Calculated properties

compound; space group; system; theory; result
C3A (Ca3Al2O6); R3, no. 146; -; r²SCAN+U, scaled to measurement; energy of Mn²⁺'s emission from r2SCAN+U 1.72 eV
Sr2F5(121) surface; Ibam, no. 72; -; r²SCAN+rVV10; work function 8.34 eV
spinel zinc gallium oxide(100) surface; Fd-3m, no. 227; -; band alignment in G0W0 (on r²SCAN's bands); "ionisation energy by G0W0 at the most stable face 8.27 eV; electron affinity by G0W0 3.27 eV"
Sc2TiO5; Cmc21, no. 36; gap: HSE06, wavelength: 589, thickness: 500; r²SCAN with independent particles and HSE06's gap, at long wavelengths; "long-wave refractive index by independent particles 2.01; long-wave birefringence by independent particles 0.044"
Ta4Ga2N; Pbam; (120) surface; r²SCAN+rVV10; work function 4.47 eV
RbUI6; R-3; (11-20) surface; the study of adsorption in HSE06 (starting from r²SCAN+rVV10's structures); adsorption energy of CO by HSE06 0.12 eV
Pt3In2(0001) surface; P63/mmc, no. 194; -; RPBE; adsorption energy of H by RPBE -0.39 eV
Ba3Fe2O6; I4/mmm, no. 139; -; r²SCAN+U; "largest atomic moment 3.72 μB; magnetisation 0.00 T; lead of parallel spins over the best other order -168 meV per magnetic atom"
Ag8Pd(BC4N4)7(CN)4; P1; -; HSE06 hybrid DFT; calculated band gap 0.07 eV
Hf3ZrO8; P-1; interstitial Mg; the study of a defect (r²SCAN, against HSE06's band edges, with one trapped carrier's self-interaction removed); "defect's formation energy in mid-gap, under the growth that favours it 0.07 eV; interstitial's formation energy in mid-gap, from its element -0.46 eV"
antimony(III) azide (Sb(N3)3); R-3, no. 148; -; derived from HSE06, and from the study of self-trapping (r²SCAN+rVV10, with the carrier's self-interaction removed), with any spin-orbit correction; calculated band gap, with any spin-orbit shift, less the depth of the self-trapped hole's level 1.62 eV
NiPd2Te2; Ibam; (010) surface, no spin; r²SCAN+rVV10; surface energy 0.42 J/m2
RbNdS2; R-3m, no. 166; -; r²SCAN+rVV10; "density 4.19 g/cm³; energy above competing phases -160 meV/atom"
ZnC4H2O4·2H2O; P21/c, no. 14; -; r²SCAN+rVV10; bulk modulus 42 GPa
InAlN2; Pna21, no. 33; -; r2SCAN meta-GGA; electron effective mass 0.23 m_e
In8As7P(110) surface; F-43m, no. 216; -; r²SCAN+rVV10; surface energy 0.71 J/m2